First-principles data

DFT-LDA predicts that monoclinic AlInSSe$_2$ (Cc, No. 9) has an energy of formation of -0.75 eV/atom.